Computed values

Pt3ZnO8 in R-3m by DFT-HSE06 => maximum absolute local magnetic moment on O (atomic-sphere integration) 0.20 Bohr magnetons, maximum absolute local magnetic moment on Pt (atomic-sphere integration) 0.19 Bohr magnetons
Al3GaBa in I4mm by DFT-r2SCAN => average net Bader charge per Ba atom 1.15 e, average net Bader charge per Ga atom -1.59 e, average net Bader charge per Al atom 0.14 e
Sc4Se5S in C2/m by DFT-r2SCAN => CIE L* 68, color coordinate a* -2, CIELAB b* -3, C*_ab 4
Cu3PtY4 in Pmm2 by DFT-r2SCAN => resistivity–mean free path product along the worst axis 29.9 ×10⁻¹⁶ Ω m²